Computed values

## Nb2NiS4TeSe (space group P-1)
HISS+SOC results
remark: doubtful: it includes the strain energy of another functional's geometry
energy relative to the composition-weighted average of NiNb2S4Se2 and NiNb2S4Te2 in their C2/m forms: -0.495 meV per atom

## Nb4Ni2S8Te3Se (space group P1)
PET-OMat-S (machine-learned potential) results
remark: doubtful: it includes the strain energy of another functional's geometry
energy relative to the composition-weighted average of NiNb2S4Se2 and NiNb2S4Te2 in their C2/m forms: 0.674 meV per atom